Computed values

The B–Ga complex (B_Si–Ga_Si) in diamond cubic Si (#227) (charge -1, spin 1/2, about C3v symmetry, nucleus: Si with 4 Si at 2.36 to 2.37 Å, 5.77 Å from the atom with the most spin, mean of 3 alike) was studied in r2SCAN on HSE06 geometries (remark: probably depends on the cell's size; the isotropic part lacks core polarization), where its ²⁹Si a_iso equals -3.36 MHz and its anisotropic part b of the silicon-29 hyperfine interaction (where A∥ = a + 2b) equals -1.35 MHz.